Calculated properties

Crystal; Symmetry; Case; Functional; Result
I-AuBr; -; under biaxial strain of +3% in the (001) plane; MACE-MPA-0+D3(BJ) (machine-learned potential); "strain energy 3.422 meV atom⁻¹; mean in-plane normal stress in the tension-positive convention 0.633 GPa"
Al4AsP3; P-43m; -; PBEsol; atomic volume 21.0 Å³/atom
SnC; P6_3mc; -; PBEsol; bulk modulus 135 GPa
Cd4Se3Te; P3m1; -3% [0001] uniaxial strain; r²SCAN; atomic volume 30.1 Å³/atom